First-principles data

amorphous In-Ga-Zn oxide (In:Ga:Zn = 1:4:1), Zn atom (bonded to 4 O at 1.90 to 2.00 Å), defect-free, quenched sample 6
functional: r²SCAN with semicore states
remark: such values missed their lab check; a learned potential made the glass
nuclear quadrupole coupling constant C_Q of ⁶⁷Zn: -13.8 MHz

amorphous In-Ga-Zn oxide (In:Ga:Zn = 5:1:6), Zn atom (bonded to 4 O; 3.59 Å from the defect) at an O vacancy (charge 0; the missing O was bonded to 2 In and 2 Zn; nearest metals In at 1.7 Å, Zn at 1.7 Å, In at 2.4 Å, Zn at 2.7 Å and Zn at 3.1 Å)
functional: LAK on r²SCAN geometries
remark: such values missed their lab check; a learned potential made the glass
nuclear quadrupole coupling constant C_Q of ⁶⁷Zn: 17.7 MHz